Task: estimate the PBEsol result for cubic Mg₂Sc₆O (#225) (under biaxial strain of -4.5% in the (110) plane).
Answer: volume 19.0 Å³ per atom